Calculated properties

r²SCAN+rVV10 gives SbF3 (P4/nmm) a minimum Sb–F interatomic distance of 1.91 angstrom.